Relaxed structures from a DFT study of an O vacancy near the interface of SiO2 on the polar faces of Al0.25Ga0.75N

They can include metastable forms and reference structures, such as a clean host or a free molecule. Learned potentials proposed many of the starting structures, and made any amorphous part.

A periodic cell (Al20Ga59H6N75O72Si33, charge +1, net moment 1 μB), relaxed in r2SCAN:
265
Lattice="11.4786 0 0 -0.4415 11.4701 0 0.8757 -0.6175 24.9292" pbc="T T T"
N 8.489 7.172 0.477
N 2.281 8.83 0.458
N 4.62 11.05 0.572
N 9.393 4.148 0.677
N 6.235 4.89 0.745
N 3.289 5.711 0.713
N 0.151 6.434 0.704
N 5.416 7.929 0.672
N 1.024 3.385 0.848
N 10.74 9.554 0.848
N 7.777 10.319 0.826
N 1.863 0.4 0.884
N 10.366 1.126 0.926
N 7.216 1.895 0.862
N 4.122 2.691 0.957
Ga 8.025 5.402 1.244
Ga 10.282 7.703 1.226
Ga 4.088 9.292 1.207
Ga 6.784 0.075 1.337
Ga 3.739 0.837 1.293
Ga 11.143 4.688 1.334
Ga 1.911 7.018 1.265
Ga 7.213 8.51 1.293
Al 1.034 10.055 1.295
Ga 9.003 2.384 1.398
Ga 2.776 3.97 1.421
Al 5.013 6.171 1.368
Al 9.473 10.848 1.431
Al 0.582 1.649 1.463
Ga 5.904 3.162 1.494
N 8.026 5.444 3.236
N 10.262 7.715 3.21
N 7.15 8.479 3.245
N 4.097 9.219 3.215
N 1.087 9.975 3.209
N 6.766 0.081 3.292
N 3.719 0.846 3.276
N 0.615 1.64 3.326
N 8.963 2.399 3.345
N 11.158 4.684 3.282
N 4.999 6.213 3.272
N 1.963 7.006 3.252
N 9.432 10.79 3.306
N 5.904 3.199 3.408
N 2.799 3.992 3.356
Ga 1.943 0.323 3.865
Ga 10.31 1.119 3.922
Ga 4.116 2.646 3.929
Ga 1.022 3.434 3.937
Ga 9.379 4.203 3.916
Al 6.311 4.969 3.912
Al 3.255 5.743 3.897
Ga 0.152 6.477 3.861
Ga 8.501 7.216 3.882
Al 5.417 7.982 3.855
Al 2.373 8.752 3.873
Ga 10.765 9.495 3.858
Ga 7.648 10.266 3.904
Ga 4.567 11.014 3.905
Ga 7.2 1.864 3.96
N 1.931 0.335 5.818
N 6.317 4.962 5.813
N 3.224 5.753 5.802
N 0.173 6.448 5.841
N 8.504 7.238 5.841
N 5.407 8.02 5.774
N 2.393 8.731 5.805
N 10.755 9.508 5.813
N 10.303 1.108 5.862
N 7.181 1.827 5.903
N 4.111 2.643 5.873
N 0.987 3.445 5.872
N 9.427 4.208 5.868
N 7.609 10.299 5.866
N 4.594 11.001 5.88
Ga 0.604 1.622 6.441
Ga 2.781 3.953 6.432
Al 11.168 4.695 6.434
Al 1.914 6.974 6.406
Ga 10.283 7.731 6.438
Al 4.132 9.248 6.434
Ga 1.043 10.023 6.428
Ga 9.407 10.778 6.437
Al 6.76 0.076 6.481
Ga 3.699 0.836 6.457
Ga 8.966 2.393 6.451
Ga 5.892 3.176 6.483
Ga 8.068 5.457 6.511
Ga 5.003 6.237 6.486
Ga 7.166 8.502 6.492
N 11.164 4.671 8.321
N 1.914 6.95 8.318
N 6.763 0.088 8.39
N 3.675 0.879 8.421
N 0.641 1.584 8.389
N 8.962 2.377 8.38
N 2.821 3.913 8.37
N 10.244 7.754 8.392
N 4.164 9.222 8.353
N 1.047 10.085 8.408
N 9.404 10.77 8.384
N 5.865 3.207 8.45
N 8.025 5.435 8.475
N 5.054 6.228 8.485
N 7.121 8.477 8.472
Ga 10.306 1.102 8.948
Al 4.116 2.668 8.938
Ga 0.096 6.463 8.923
Ga 2.37 8.747 8.881
Al 1.949 0.373 8.975
Ga 7.199 1.885 9.035
Ga 1.035 3.411 8.976
Ga 9.406 4.157 9.012
Ga 3.269 5.676 9.014
Ga 10.733 9.523 9.011
Ga 7.643 10.266 9.042
Ga 4.561 11.03 9.01
Al 6.313 4.933 9.13
Ga 8.488 7.228 9.111
Al 5.403 7.987 9.126
N 4.084 2.706 10.79
N 2.329 8.69 10.844
N 1.971 0.386 10.933
N 10.332 1.135 10.862
N 1.014 3.358 10.907
N 9.427 4.085 10.934
N 0.124 6.499 10.855
N 7.255 1.869 11.007
N 3.191 5.723 11.006
N 10.77 9.556 11.003
N 7.683 10.258 11.005
N 4.536 11.005 11.004
N 6.31 4.904 11.098
N 8.493 7.233 11.075
N 5.302 8.044 11.097
Al 1.854 6.945 11.162
Ga 1.091 10.05 11.334
Ga 3.785 0.963 11.446
Al 0.592 1.614 11.451
Al 9.021 2.344 11.54
Ga 11.198 4.674 11.487
Ga 6.784 0.083 11.59
Ga 5.819 3.057 11.595
Ga 2.746 3.897 11.647
Al 3.932 9.313 11.623
Ga 9.444 10.858 11.556
Ga 8.15 5.381 11.676
Ga 10.301 7.738 11.723
Ga 7.14 8.496 11.697
Ga 4.961 6.187 11.789
O 5.128 1.951 13.064
O 2.926 9.705 13.136
O 0.447 1.37 13.169
H 2.783 3.794 13.166
O 11.418 5.106 13.233
H 10.458 7.894 13.244
O 9.26 2.018 13.253
O 6.867 -0.223 13.379
O 8.723 5.212 13.383
O 4.985 5.946 13.617
O 6.877 8.621 13.572
Si 10.506 1.257 13.894
Si 10.125 5.191 14.176
Si 6.425 9.955 14.278
Si 5.213 2.289 14.66
O 3.377 7.658 14.682
Si 3.138 9.225 14.674
O 6.409 3.399 14.794
O 4.637 9.954 14.948
Si 4.209 6.293 14.983
O 3.735 2.726 15.132
O 10.2 3.929 15.187
O 10.168 6.492 15.171
O 3.03 5.226 15.319
O 10.728 1.43 15.478
O 5.546 1.038 15.654
O 1.192 3.254 15.766
O 2.085 9.602 15.838
O 6.745 10.403 15.812
Si 2.729 3.741 15.882
O 7.815 5.564 15.896
Si 11.114 2.937 16.048
Si 7.169 4.058 16.077
Si 5.254 11.005 16.144
O 5.139 6.548 16.326
Si 9.021 6.635 16.285
O 8.741 8.247 16.474
O 11.061 9.608 16.563
O 8.179 2.975 16.722
O 5.988 4.247 17.176
Si 1.094 9.402 17.153
Si 9.608 9.377 17.279
O 3.069 3.729 17.441
O 4.498 10.628 17.478
O 8.774 10.753 17.529
O 10.639 3.018 17.598
Si 5.651 5.748 17.681
O 9.529 6.153 17.745
O 1.204 7.949 17.903
Si 9.076 2.932 18.082
O 1.473 10.564 18.234
O 6.979 6.281 18.489
O 4.441 5.639 18.733
Si 8.517 -0.026 18.843
Si 3.186 4.607 18.776
O 9.999 8.91 18.786
O 6.929 -0.229 18.871
O 8.845 1.546 18.855
O 1.877 5.541 18.949
Si 8.483 5.763 18.925
Si 5.35 -0.455 19.026
O 8.601 4.144 19.059
O 4.629 0.958 19.329
Si 1.444 7.065 19.277
Si 1.7 -0.359 19.764
O 3.428 3.469 19.884
O 4.499 9.723 19.906
O 2.145 1.184 19.962
O 2.66 7.791 20.056
Si 9.992 9.83 20.136
Si 3.598 1.896 20.189
O 8.643 10.708 20.169
O 11.192 10.908 20.158
O 8.959 6.483 20.279
O 11.623 6.891 20.251
Si 3.275 9.097 20.778
O 2.139 10.251 20.81
Si 10.236 7.122 21.051
O 10.084 8.719 21.284
O 4.243 1.939 21.661
O 5.818 -0.206 22.053
O 3.64 8.688 22.304
Si 5.237 1.163 22.646
O 10.132 6.464 22.56
O 6.162 8.634 23.129
O 5.361 4.197 23.216
O 1.547 7.298 23.239
O 11.482 4.263 23.274
O 2.757 4.697 23.333
O 6.43 1.938 23.425
O 10.202 1.905 23.371
O 8.781 4.097 23.367
O 7.409 6.256 23.383
O 8.207 -0.565 23.544
O 1.567 0.879 23.499
O 4.681 6.61 23.533
O 8.752 8.331 23.541
Ga 6.021 10.371 23.495
Si 2.672 8.373 23.587
O 10.345 10.351 23.603
Ga 7.022 3.728 23.732
Ga 1.19 5.557 23.679
Si 8.968 6.746 23.662
O 1.948 9.844 23.694
O 4.16 0.554 23.778
Si 10.208 3.451 23.787
Si 4.207 5.074 23.837
Si 6.154 7.236 23.821
Ga 11.293 0.591 23.874
Si 8.87 9.858 23.982
Si 2.706 -0.082 24.055
H 8.052 1.254 24.765
H 1.928 2.751 24.752
H 11.567 9.035 24.756
H 5.109 2.128 24.875

A periodic cell (Al20Ga59H6N75O72Si33, charge +1, net moment 1 μB), relaxed in r2SCAN:
265
Lattice="11.4786 0 0 -0.4415 11.4701 0 0.8757 -0.6175 24.9292" pbc="T T T"
N 8.504 7.176 0.485
N 2.305 8.835 0.451
N 4.641 11.062 0.574
N 9.418 4.152 0.681
N 6.255 4.893 0.745
N 3.312 5.715 0.715
N 0.173 6.438 0.709
N 5.433 7.938 0.676
N 1.051 3.388 0.85
N 10.763 9.559 0.849
N 7.798 10.331 0.838
N 1.889 0.408 0.882
N 10.39 1.129 0.928
N 7.242 1.902 0.864
N 4.151 2.694 0.953
Ga 8.047 5.404 1.248
Ga 10.305 7.707 1.227
Ga 4.108 9.303 1.207
Ga 6.804 0.084 1.344
Ga 3.763 0.844 1.298
Ga 11.169 4.691 1.337
Ga 1.936 7.025 1.264
Ga 7.233 8.519 1.298
Al 1.061 10.059 1.288
Ga 9.029 2.388 1.404
Ga 2.805 3.971 1.42
Al 5.037 6.176 1.368
Al 9.498 10.853 1.437
Al 0.607 1.653 1.463
Ga 5.929 3.168 1.497
N 8.061 5.444 3.24
N 10.297 7.716 3.21
N 4.133 9.223 3.218
N 1.124 9.977 3.205
N 6.801 0.085 3.299
N 3.754 0.849 3.279
N 0.649 1.64 3.327
N 11.194 4.683 3.285
N 5.035 6.215 3.273
N 1.998 7.007 3.253
N 7.186 8.482 3.251
N 9.467 10.792 3.312
N 8.999 2.399 3.352
N 5.939 3.199 3.412
N 2.836 3.991 3.357
Ga 1.979 0.325 3.866
Ga 10.348 1.119 3.931
Ga 4.152 2.646 3.936
Ga 1.059 3.432 3.94
Ga 9.416 4.203 3.92
Al 6.348 4.969 3.914
Al 3.292 5.743 3.895
Ga 0.189 6.477 3.861
Ga 8.538 7.217 3.885
Al 5.453 7.985 3.856
Al 2.41 8.754 3.873
Ga 10.803 9.496 3.856
Ga 7.686 10.27 3.911
Ga 4.602 11.017 3.909
Ga 7.236 1.866 3.967
N 1.981 0.335 5.818
N 6.363 4.959 5.816
N 3.272 5.747 5.801
N 0.218 6.444 5.84
N 8.554 7.236 5.846
N 5.455 8.019 5.776
N 2.442 8.729 5.805
N 10.803 9.506 5.809
N 10.354 1.104 5.872
N 7.229 1.825 5.912
N 4.158 2.637 5.882
N 1.034 3.439 5.876
N 9.474 4.203 5.873
N 7.658 10.301 5.878
N 4.641 11.002 5.885
Ga 2.828 3.948 6.436
Al 11.217 4.691 6.436
Al 1.962 6.969 6.4
Ga 10.337 7.733 6.441
Al 4.183 9.249 6.434
Ga 1.091 10.025 6.426
Ga 9.463 10.772 6.447
Al 6.806 0.075 6.489
Ga 3.744 0.83 6.47
Ga 0.658 1.616 6.455
Ga 9.015 2.389 6.458
Ga 5.938 3.174 6.488
Ga 8.115 5.453 6.511
Ga 5.05 6.235 6.482
Ga 7.215 8.5 6.492
N 11.221 4.661 8.323
N 1.97 6.937 8.306
N 6.815 0.085 8.405
N 3.733 0.866 8.44
N 0.707 1.572 8.406
N 9.02 2.368 8.39
N 2.875 3.903 8.376
N 10.315 7.758 8.395
N 4.23 9.223 8.355
N 1.108 10.083 8.392
N 9.477 10.759 8.398
N 5.92 3.204 8.458
N 8.08 5.428 8.475
N 5.112 6.226 8.483
N 7.183 8.473 8.475
Al 4.17 2.657 8.945
Ga 0.156 6.453 8.92
Ga 2.422 8.745 8.857
Al 2.009 0.349 9.017
Ga 10.37 1.095 8.956
Ga 7.256 1.885 9.041
Ga 1.09 3.401 8.989
Ga 9.464 4.152 9.014
Ga 3.328 5.669 9.005
Ga 10.827 9.522 9.045
Ga 7.71 10.266 9.031
Ga 4.617 11.024 9.032
Al 6.365 4.932 9.132
Ga 8.562 7.221 9.092
Al 5.464 7.984 9.118
N 4.145 2.699 10.794
N 2.409 8.666 10.779
N 10.399 1.128 10.874
N 1.07 3.348 10.926
N 9.487 4.082 10.935
N 0.194 6.485 10.854
N 2.045 0.36 10.968
N 7.314 1.868 11.019
N 3.259 5.713 10.997
N 8.579 7.219 11.049
N 10.886 9.552 11.041
N 7.758 10.262 10.993
N 6.359 4.905 11.108
Al 1.925 6.94 11.124
N 5.381 8.046 11.112
N 4.603 10.99 11.075
Ga 3.843 0.969 11.497
Al 0.667 1.593 11.468
Al 9.088 2.344 11.543
Ga 11.257 4.671 11.505
Ga 1.225 10.012 11.535
Ga 9.535 10.841 11.539
Ga 6.867 0.082 11.599
Ga 5.873 3.053 11.598
Ga 2.808 3.896 11.642
Ga 7.243 8.484 11.634
Al 3.971 9.277 11.578
Ga 8.206 5.378 11.662
Ga 10.384 7.731 11.723
Ga 5.011 6.188 11.802
O 5.147 1.918 13.064
O 2.515 9.638 13.052
O 0.51 1.346 13.188
H 2.854 3.813 13.162
H 10.516 7.87 13.247
O 9.336 2.043 13.255
O 11.42 5.131 13.252
O 7.121 -0.157 13.422
O 8.725 5.214 13.382
O 7.203 8.649 13.533
O 4.985 6.079 13.638
Si 10.567 1.271 13.909
Si 10.119 5.223 14.184
Si 6.838 9.993 14.236
Si 2.851 9.323 14.647
Si 5.218 2.312 14.656
O 6.382 3.459 14.745
O 3.414 7.826 14.699
O 4.048 10.403 14.813
Si 4.175 6.411 14.993
O 3.741 2.768 15.125
O 10.195 3.975 15.211
O 10.115 6.535 15.171
O 3.009 5.301 15.273
O 10.763 1.468 15.492
O 5.657 1.098 15.651
O 6.393 10.148 15.747
O 1.189 3.317 15.76
O 1.75 9.522 15.795
Si 2.731 3.808 15.851
O 7.747 5.604 15.86
Si 4.988 11.016 15.974
Si 11.116 2.984 16.061
Si 7.119 4.099 16.05
Si 8.943 6.663 16.262
O 5.067 6.6 16.369
O 8.586 8.264 16.43
O 10.844 9.667 16.61
O 8.146 3.027 16.685
O 5.933 4.278 17.145
Si 0.875 9.412 17.17
Si 9.397 9.392 17.291
O 3.066 3.792 17.41
O 4.362 10.671 17.391
O 8.519 10.746 17.487
O 10.605 3.039 17.602
Si 5.58 5.762 17.697
O 9.448 6.204 17.73
O 1.005 7.963 17.918
Si 9.029 2.957 18.052
O 1.325 10.572 18.232
O 6.913 6.289 18.498
Si 8.348 0.015 18.826
O 8.767 1.564 18.805
Si 3.106 4.627 18.775
O 4.39 5.624 18.773
O 9.769 8.917 18.793
Si 5.188 -0.4 18.93
O 6.764 -0.134 18.876
O 1.791 5.564 18.903
Si 8.42 5.781 18.917
O 8.555 4.163 19.034
O 4.446 1.002 19.227
Si 1.344 7.077 19.261
Si 1.561 -0.373 19.776
O 4.343 9.796 19.842
O 3.25 3.469 19.882
O 2.022 1.159 20.03
O 2.593 7.791 19.994
Si 9.823 9.85 20.134
O 8.486 10.747 20.15
O 11.04 10.908 20.137
Si 3.474 1.9 20.18
O 8.895 6.475 20.285
O 11.551 6.916 20.267
Si 3.173 9.105 20.733
O 1.975 10.194 20.808
Si 10.158 7.14 21.053
O 9.951 8.735 21.276
O 4.229 1.934 21.605
O 5.808 -0.202 22.044
O 3.605 8.679 22.24
Si 5.228 1.178 22.61
O 10.104 6.481 22.558
O 6.139 8.651 23.137
O 5.374 4.218 23.209
O 1.549 7.307 23.248
O 11.486 4.282 23.271
O 2.768 4.701 23.339
O 10.219 1.912 23.375
O 6.426 1.954 23.385
O 8.793 4.103 23.376
O 7.402 6.263 23.388
O 8.218 -0.557 23.547
O 1.575 0.879 23.5
O 4.676 6.627 23.538
Ga 6.028 10.395 23.487
O 8.73 8.336 23.573
Si 2.69 8.374 23.567
O 10.353 10.349 23.605
Ga 7.03 3.732 23.726
Ga 1.203 5.564 23.682
Si 8.958 6.75 23.677
O 1.984 9.852 23.697
O 4.162 0.592 23.763
Si 10.222 3.458 23.79
Si 4.218 5.085 23.839
Si 6.153 7.252 23.824
Ga 11.304 0.591 23.876
Si 8.879 9.865 23.994
Si 2.724 -0.071 24.054
H 8.084 1.258 24.767
H 1.955 2.755 24.753
H 11.587 9.037 24.757
H 5.137 2.123 24.87

A periodic cell (Al20Ga59H6N75O72Si33, charge +2), relaxed in r2SCAN:
265
Lattice="11.4786 0 0 -0.4415 11.4701 0 0.8757 -0.6175 24.9292" pbc="T T T"
N 8.515 7.165 0.511
N 2.331 8.822 0.47
N 4.661 11.056 0.588
N 9.442 4.142 0.687
N 3.332 5.704 0.727
N 0.195 6.429 0.72
N 5.445 7.933 0.695
N 6.273 4.883 0.754
N 1.915 0.405 0.895
N 10.415 1.118 0.936
N 7.266 1.894 0.872
N 1.073 3.38 0.857
N 10.784 9.549 0.861
N 7.819 10.33 0.864
N 4.173 2.682 0.957
Ga 10.328 7.698 1.235
Ga 4.128 9.299 1.222
Ga 3.786 0.835 1.308
Ga 11.193 4.683 1.342
Ga 8.067 5.387 1.252
Ga 1.959 7.018 1.272
Ga 7.248 8.516 1.311
Al 1.085 10.053 1.286
Ga 6.823 0.079 1.355
Ga 9.056 2.378 1.406
Ga 2.828 3.96 1.425
Al 5.058 6.168 1.377
Al 9.525 10.845 1.448
Al 0.632 1.646 1.469
Ga 5.95 3.158 1.498
N 8.094 5.433 3.245
N 10.333 7.712 3.223
N 4.163 9.221 3.236
N 1.155 9.972 3.214
N 6.828 0.079 3.317
N 3.783 0.842 3.294
N 0.679 1.636 3.337
N 11.227 4.678 3.294
N 5.065 6.211 3.285
N 2.03 7.006 3.264
N 7.215 8.476 3.269
N 9.504 10.787 3.326
N 9.033 2.392 3.359
N 5.967 3.192 3.415
N 2.866 3.985 3.366
Ga 2.007 0.317 3.869
Ga 10.382 1.114 3.936
Ga 4.181 2.64 3.937
Ga 1.091 3.427 3.945
Ga 9.451 4.197 3.921
Al 6.38 4.961 3.908
Al 3.32 5.739 3.896
Ga 0.226 6.471 3.864
Ga 8.574 7.206 3.877
Al 5.48 7.981 3.864
Al 2.442 8.752 3.882
Ga 10.841 9.492 3.865
Ga 7.722 10.267 3.908
Ga 4.629 11.011 3.921
Ga 7.269 1.865 3.963
N 2.014 0.33 5.826
N 6.406 4.95 5.811
N 3.304 5.75 5.805
N 0.269 6.441 5.85
N 8.604 7.221 5.84
N 5.489 8.017 5.794
N 2.484 8.734 5.827
N 10.851 9.505 5.832
N 10.396 1.102 5.887
N 7.271 1.827 5.911
N 4.193 2.634 5.89
N 1.072 3.436 5.888
N 9.519 4.199 5.879
N 7.705 10.3 5.882
N 4.673 10.997 5.911
Ga 2.866 3.953 6.431
Al 11.26 4.693 6.441
Al 2.007 6.978 6.412
Ga 10.386 7.721 6.432
Ga 1.14 10.027 6.448
Ga 9.51 10.772 6.45
Al 6.848 0.077 6.465
Ga 3.767 0.833 6.472
Ga 0.702 1.613 6.46
Ga 9.056 2.389 6.452
Ga 5.976 3.168 6.478
Ga 8.157 5.442 6.502
Ga 5.087 6.217 6.461
Ga 7.271 8.49 6.452
Al 4.217 9.245 6.457
N 11.27 4.675 8.336
N 2.029 6.969 8.332
N 6.864 0.093 8.38
N 0.757 1.574 8.42
N 9.066 2.37 8.394
N 2.922 3.923 8.371
N 10.377 7.741 8.388
N 7.263 8.456 8.429
N 4.28 9.219 8.427
N 1.168 10.092 8.435
N 9.529 10.763 8.428
N 3.749 0.874 8.452
N 5.963 3.193 8.453
N 8.127 5.412 8.475
N 5.16 6.196 8.456
Ga 10.429 1.125 8.943
Al 4.205 2.667 8.934
Ga 0.229 6.462 8.939
Ga 2.452 8.756 8.935
Ga 7.3 1.886 9.024
Ga 1.145 3.411 8.974
Ga 9.517 4.148 9.016
Ga 3.37 5.685 9.015
Al 5.57 7.929 9.033
Ga 10.891 9.492 9.019
Ga 7.729 10.252 8.968
Ga 4.664 11.077 8.987
Al 2.04 0.361 9.088
Al 6.411 4.916 9.118
Ga 8.63 7.201 9.067
N 4.178 2.702 10.775
N 10.441 1.129 10.895
N 1.129 3.381 10.896
N 0.281 6.523 10.877
N 2.503 8.729 10.945
N 7.342 1.861 11.008
N 9.55 4.056 10.951
N 3.317 5.743 11.003
N 8.656 7.182 11.026
N 5.54 7.972 10.997
N 10.925 9.524 11.016
N 7.78 10.245 10.95
N 4.669 11.025 11.033
N 2.05 0.396 11.082
N 6.408 4.89 11.11
Al 4.238 9.245 11.187
Ga 9.567 10.805 11.208
Al 2.004 6.98 11.251
Al 0.68 1.673 11.546
Ga 11.33 4.695 11.466
Ga 6.919 0.081 11.591
Ga 3.878 0.988 11.556
Al 9.1 2.314 11.557
Ga 5.897 3.044 11.565
Ga 2.861 3.912 11.622
Ga 8.256 5.354 11.639
Ga 7.344 8.45 11.596
Ga 10.432 7.725 11.733
Ga 1.211 10.037 11.698
Ga 5.068 6.176 11.803
O 5.072 1.871 13.032
H 2.907 3.835 13.142
O 11.828 1.864 13.24
O 11.487 5.17 13.225
O 9.177 1.904 13.273
H 10.435 7.824 13.267
O 7.098 -0.232 13.406
O 8.772 5.153 13.376
O 1.499 9.605 13.448
O 7.22 8.591 13.483
O 4.992 6.139 13.64
Si 10.513 2.051 14.111
Si 10.178 5.17 14.126
Si 6.712 9.889 14.186
O 3.265 7.851 14.462
Si 5.119 2.27 14.626
O 6.279 3.427 14.703
Si 2.493 9.28 14.658
O 3.664 10.442 14.665
O 10.347 3.638 14.891
Si 4.082 6.501 14.929
O 3.661 2.775 15.119
O 2.968 5.334 15.225
O 10.186 6.243 15.328
O 5.52 1 15.554
O 10.812 1.481 15.62
O 6.03 9.951 15.606
O 7.661 5.657 15.751
Si 4.69 10.93 15.83
Si 2.749 3.873 15.888
O 1.179 3.43 15.956
Si 6.999 4.17 15.966
O 1.821 9.295 16.101
Si 11.171 2.959 16.248
Si 8.907 6.593 16.263
O 8.641 8.207 16.329
O 4.913 6.716 16.351
O 8.096 3.149 16.576
O 10.829 9.673 16.647
O 5.832 4.388 17.06
Si 9.356 9.37 17.244
Si 0.8 9.345 17.331
O 4.153 10.652 17.299
O 3.14 3.868 17.424
O 8.394 10.678 17.363
O 10.454 3.231 17.644
Si 5.462 5.857 17.66
O 9.317 6.138 17.753
Si 8.848 3.006 18.013
O 0.814 7.898 18.068
O 6.807 6.369 18.449
O 1.238 10.525 18.368
O 8.627 1.54 18.612
O 6.632 -0.191 18.728
Si 8.216 -0.022 18.688
Si 5.046 -0.427 18.824
Si 3.083 4.643 18.828
O 4.336 5.682 18.802
O 9.662 8.919 18.767
Si 8.261 5.78 18.934
O 8.305 4.146 19.028
O 1.734 5.524 18.985
O 4.342 0.989 19.162
Si 1.248 7.023 19.371
O 4.209 9.799 19.785
Si 1.472 -0.396 19.897
O 3.211 3.444 19.886
O 8.381 10.778 20.034
O 1.962 1.137 20.112
O 2.497 7.771 20.068
Si 9.698 9.849 20.114
Si 3.429 1.87 20.186
O 10.939 10.882 20.224
O 8.777 6.432 20.301
O 11.451 6.85 20.357
Si 3.105 9.1 20.759
O 1.899 10.175 20.919
Si 10.035 7.116 21.072
O 9.775 8.714 21.245
O 4.25 1.898 21.572
O 5.827 -0.227 22.04
O 3.615 8.681 22.244
Si 5.243 1.156 22.596
O 10.041 6.466 22.571
O 5.386 4.213 23.214
O 6.136 8.641 23.151
O 11.486 4.293 23.27
O 1.574 7.294 23.263
O 6.433 1.942 23.375
O 10.247 1.902 23.382
O 8.8 4.081 23.391
O 2.779 4.676 23.356
O 7.389 6.245 23.418
O 1.593 0.857 23.506
Ga 6.043 10.387 23.493
O 8.233 -0.566 23.563
O 4.669 6.622 23.555
O 8.714 8.324 23.622
Si 2.719 8.357 23.582
O 10.366 10.327 23.615
Ga 7.037 3.715 23.729
Ga 1.219 5.553 23.689
Si 8.938 6.738 23.718
O 2.007 9.83 23.74
O 4.178 0.578 23.755
Si 10.237 3.449 23.795
Si 6.148 7.245 23.844
Ga 11.322 0.571 23.881
Si 4.228 5.071 23.85
Si 8.891 9.856 24.017
Si 2.746 -0.084 24.064
H 8.109 1.246 24.775
H 1.979 2.748 24.761
H 11.607 9.028 24.769
H 5.155 2.104 24.872
